## W (Im-3m), B bound to a monovacancy, B coordinated by 5 W, vacancy formation energy included, relative to α-rhombohedral boron
PBEsol on rescaled r²SCAN geometries results
remark: not checked against measurements
solution energy (without zero-point energy): 2.67 eV

## amorphous Si4O5N2 network, one Cl2 molecule, at the minimum-energy site of one simulation cell, centre 2.89 Å from the closest atom of the guest-free glass, closest contact Cl···O = 3.02 Å
r²SCAN+rVV10 results
remark: not checked against measurements; a learned potential made the glass; for the intact gas, which may also react with the glass
solution energy (from the free gas, negative if bound): -0.51 eV
zero-point correction to the solution energy: 0.03 eV